Simulation summary

r²SCAN run on C6HfSi4Zr [Cm, #8] finished: heat of formation = -0.20 eV/atom
r²SCAN run on Bi2GaTa3Zr3 [P-62m, #189] (remark: doubtful: the cell's symmetry or starting geometry may have kept it from a lower structure) finished: heat of formation = -0.20 eV/atom
r2SCAN+SOC run on MoRh4W [P-1, #2] (remark: doubtful: it includes the strain energy of another functional's geometry) finished: heat of formation = -0.24 eV/atom
LDA run on Au6Ba2MgSi [R-3m, #166] (remark: doubtful: it includes the strain energy of another functional's geometry) finished: heat of formation = -0.50 eV/atom